Calculated properties

Al1 B1 O4 Sn1 [#62] was studied in r2SCAN+rVV10, where its formation energy per atom equals -2.6 eV/atom.